Computed values

HSE06 predicts that incorporated water (one molecule, as H2O or two hydroxyls) in low-density InGaZnO4 glass (ρ = 4.75 g·cm⁻³) (at a site beside a void where it rests at charge 0 as two hydroxyls, with O bonded to Zn at 2.00 Å, In at 2.30 Å, In at 2.51 Å, and O bonded to Zn at 2.01 Å, In at 2.19 Å, Fermi level at the conduction band minimum, against water vapour) (remark: a learned potential made the glass; not checked against measurements, and a related check on crystals missed; without dispersion; one site in one model) has a formation energy (charge 0) of -0.89 eV.